Simulation summary

| compound | symmetry | functional | theoretical direct band gap [eV] |
|---|---|---|---|
| RbS | Pbam | HSE06 hybrid DFT | 2.85 |
| SrCa₂(O₂)₃ | P-62m | HSE06 hybrid DFT | 5.15 |